Simulation summary

According to r²SCAN ΔSCF on r²SCAN+rVV10 geometries, an Al atom (in C6H19AlN3; bonded to 3 N, and to O of the surface) of reacted Al(NMe2)3 (turned into C6H19AlN3 (with H from the slab, on Al and O)) on amorphous Al2O3 with 7.2 OH groups/nm² (surface concentration Γ = 0.90 nm⁻²) (remark: its lab check passed, but had no case like this; one small patch, and a learned potential made the glass; the surface is metastable, as it has a lower form; its calibration, in a metal, may not carry over; other products may be lower) has an Al 2p3/2 core-level binding energy (CLBE, from the surface's pre-adsorption vacuum level, aligned to one measured peak) of 79.26 eV.
According to PBEsol ΔSCF on r²SCAN+rVV10 geometries, a surface Al atom (bonded to 6 Ru and 3 Al, and to Cl of the adsorbate; level with the adsorbate-free surface's top heavy atom) beside reacted SiCl4 (split into Cl2Si (on Ru) and 2 × Cl (on Al and Ru)) on clean RuAl(110) (surface concentration Γ = 1.00 nm⁻²) (remark: its lab check passed, but had no case like this; its calibration, in a metal, may not carry over; other products may be lower) has an Al 2p3/2 binding energy (referenced to the Fermi level, calibrated to one measured line) of 72.40 eV.
At the RPBE ΔSCF on r²SCAN+rVV10 geometries level, a surface Al atom (bonded to 6 Ni and 4 Al, and to Ni of the adsorbate; level with the adsorbate-free surface's top heavy atom) beside reacted Ni(CO)4 (split into C3NiO3 (on Al and Ni) and CO (on Ni)) on bare NiAl(110) (coverage 1.08 per nm²) (remark: its lab check passed, but had no case like this; its calibration, in a metal, may not carry over; other products may be lower) shows an Al 2p3/2 binding energy (referenced to the Fermi level, calibrated to one measured line) of 72.49 eV.